Calculated properties

According to HSE06, B on O's site in HfSiO4 (space group I41/amd) (remark: a charge may not be stable) has a no-phonon line energy for hole trapping by the defect in charge state +2 of 3.75 eV, an E_rel (h⁺ capture at q = +2) of 2.02 eV, an average phonon energy for hole capture in charge state +2 of 79 meV, a lower-bound Huang-Rhys factor for capture of a hole by the defect with charge +2 of 25.4, a classical hole capture barrier (q = +2) of 0.37 eV and an emission maximum assuming radiative hole capture by a center of charge +2 of 1.73 eV.

At the r²SCAN with HSE06 band edges level, substitutional As on the O site (As_O) in monoclinic HfO2 (Wyckoff position 4e, coordinated by 3 Hf and 1 O at an average distance of 2.19 Å) (remark: this method missed its lab check on levels) shows a no-phonon line energy for hole trapping by the defect in charge state -1 of 3.44 eV, an E_rel (h⁺ capture at q = -1) of 0.99 eV, an average phonon energy for hole capture in charge state -1 of 54 meV, a lower-bound Huang-Rhys factor for capture of a hole by the defect with charge -1 of 18.4, a classical hole capture barrier (q = -1) of 1.51 eV and a PL FWHM (300 K, hole capture, initial charge -1) of 0.62 eV.

According to HSE06, substitutional W on the Nb site (W_Nb) in B-Nb2O5 (remark: a lower state may be missing) has a no-phonon line energy for hole trapping by the defect in charge state 0 of 3.62 eV, an E_rel (h⁺ capture at q = 0) of 0.90 eV, an average phonon energy for hole capture in charge state 0 of 89 meV, a lower-bound Huang-Rhys factor for capture of a hole by the defect with charge 0 of 10.0, a classical hole capture barrier (q = 0) of 2.07 eV and an emission maximum assuming radiative hole capture by a center of charge 0 of 2.73 eV.

At the r²SCAN with HSE06 band edges level, W on Zr's site in Pb2ZrTiO6 (space group R3m) (remark: a charge may not be stable) shows a no-phonon line energy for hole trapping by the defect in charge state +1 of 2.96 eV, an E_rel (h⁺ capture at q = +1) of 0.88 eV, an average phonon energy for hole capture in charge state +1 of 69 meV, a classical hole capture barrier (q = +1) of 1.23 eV and a PL FWHM (300 K, hole capture, initial charge +1) of 0.62 eV.

At the HSE06 level, an interstitial Co atom (Co_i) in rutile TiO2 (remark: a lower state may be missing; this method missed its lab check on levels) shows an E_ZPL (electron capture, initial charge +4) of 2.73 eV, a relaxation energy for electron capture in charge state +4 of 0.74 eV, an average phonon energy for electron capture in charge state +4 of 82 meV, a HR factor S, lower limit (e⁻ capture, charge state +4) of 9.1, a classical barrier for electron capture by multiphonon emission at a center of charge +4 of 1.32 eV and a peak photon energy emitted if electron capture by the +4 charge state is radiative of 1.98 eV.

At the r²SCAN with HSE06 band edges level, an interstitial Cr atom (Cr_i) in GaAl7N8 (space group Cm) (alloy with ordered site occupancies) (remark: a lower state may be missing; an unsure finite-size correction) shows a no-phonon line energy for hole trapping by the defect in charge state +1 of 2.85 eV, an E_rel (h⁺ capture at q = +1) of 0.70 eV, an average phonon energy for hole capture in charge state +1 of 87 meV, a lower-bound Huang-Rhys factor for capture of a hole by the defect with charge +1 of 8.1, a classical hole capture barrier (q = +1) of 1.64 eV and a PL FWHM (300 K, hole capture, initial charge +1) of 0.60 eV.

According to HSE06, substitutional Mn on the Ge site (Mn_Ge) in GeSi3 (space group P-4m2) (alloy with ordered site occupancies) (remark: this method missed its lab check on levels) has a no-phonon line energy for hole trapping by the defect in charge state -1 of 0.54 eV, an E_rel (h⁺ capture at q = -1) of 0.12 eV, an average phonon energy for hole capture in charge state -1 of 30 meV, a lower-bound Huang-Rhys factor for capture of a hole by the defect with charge -1 of 4.0, a classical hole capture barrier (q = -1) of 0.36 eV and an emission maximum assuming radiative hole capture by a center of charge -1 of 0.42 eV.

According to r²SCAN with HSE06 band edges, substitutional B on the F site (B_F) in rhombohedral YOF has a no-phonon line energy for hole trapping by the defect in charge state +2 of 3.71 eV, an E_rel (h⁺ capture at q = +2) of 2.09 eV, an average phonon energy for hole capture in charge state +2 of 67 meV, a classical hole capture barrier (q = +2) of 0.31 eV and a PL FWHM (300 K, hole capture, initial charge +2) of 0.95 eV.

According to HSE06, Si on W's site in 2H-WS2 (space group P63/mmc) has a no-phonon line energy for hole trapping by the defect in charge state -2 of 0.85 eV, an E_rel (h⁺ capture at q = -2) of 0.05 eV, an emission maximum assuming radiative hole capture by a center of charge -2 of 0.80 eV and a PL FWHM (300 K, hole capture, initial charge -2) of 0.12 eV.

At the r²SCAN with HSE06 band edges level, substitutional B on the Mg site (B_Mg) in tetragonal MgF2 (remark: this method missed its lab check on levels) shows a no-phonon line energy for hole trapping by the defect in charge state 0 of 7.29 eV, an E_rel (h⁺ capture at q = 0) of 3.37 eV, an average phonon energy for hole capture in charge state 0 of 59 meV, a lower-bound Huang-Rhys factor for capture of a hole by the defect with charge 0 of 56.9, a classical hole capture barrier (q = 0) of 1.14 eV and a PL FWHM (300 K, hole capture, initial charge 0) of 1.16 eV.

According to r²SCAN with HSE06 band edges, substitutional W on the Zr site (W_Zr) in HfZrO4 (space group P2_1) (alloy with ordered site occupancies) has a no-phonon line energy for hole trapping by the defect in charge state +1 of 3.05 eV, an E_rel (h⁺ capture at q = +1) of 0.89 eV, an average phonon energy for hole capture in charge state +1 of 74 meV, a lower-bound Huang-Rhys factor for capture of a hole by the defect with charge +1 of 11.9, a classical hole capture barrier (q = +1) of 1.32 eV and a PL FWHM (300 K, hole capture, initial charge +1) of 0.64 eV.

According to HSE06, substitutional Zr on the Al site (Zr_Al) in CuAu-ordered GaAlAs2 (alloy with ordered site occupancies) (remark: this method missed its lab check on levels) has a no-phonon line energy for hole trapping by the defect in charge state 0 of 1.21 eV, an E_rel (h⁺ capture at q = 0) of 0.10 eV, an emission maximum assuming radiative hole capture by a center of charge 0 of 1.11 eV and a PL FWHM (300 K, hole capture, initial charge 0) of 0.17 eV.

At the r²SCAN with HSE06 band edges level, an interstitial N atom (N_i) in cubic diamond (C) (remark: a lower state may be missing) shows a no-phonon line energy for hole trapping by the defect in charge state -1 of 4.04 eV, an E_rel (h⁺ capture at q = -1) of 0.05 eV and a PL FWHM (300 K, hole capture, initial charge -1) of 0.12 eV.

According to r²SCAN with HSE06 band edges, substitutional P on the O site (P_O) in cuprite Cu2O (remark: this method missed its lab check on levels) has a no-phonon line energy for hole trapping by the defect in charge state -1 of 1.14 eV, an E_rel (h⁺ capture at q = -1) of 0.11 eV, an average phonon energy for hole capture in charge state -1 of 26 meV, a lower-bound Huang-Rhys factor for capture of a hole by the defect with charge -1 of 4.3, a classical hole capture barrier (q = -1) of 2.32 eV and a PL FWHM (300 K, hole capture, initial charge -1) of 0.19 eV.

At the r²SCAN with HSE06 band edges level, substitutional Sb on the Al site (Sb_Al) in sapphire (Al2O3) shows a no-phonon line energy for hole trapping by the defect in charge state 0 of 4.18 eV, an E_rel (h⁺ capture at q = 0) of 1.33 eV, an average phonon energy for hole capture in charge state 0 of 76 meV, a lower-bound Huang-Rhys factor for capture of a hole by the defect with charge 0 of 17.4, a classical hole capture barrier (q = 0) of 1.52 eV and a PL FWHM (300 K, hole capture, initial charge 0) of 0.79 eV.

According to DD-RSH-CAM, Sc on Si's site in alpha-quartz SiO2 (space group P3221) (remark: this method missed its lab check on levels) has an E_ZPL (electron capture, initial charge 0) of 7.22 eV, a relaxation energy for electron capture in charge state 0 of 1.78 eV, an average phonon energy for electron capture in charge state 0 of 87 meV, a HR factor S, lower limit (e⁻ capture, charge state 0) of 20.4, a classical barrier for electron capture by multiphonon emission at a center of charge 0 of 4.17 eV and a peak photon energy emitted if electron capture by the 0 charge state is radiative of 5.44 eV.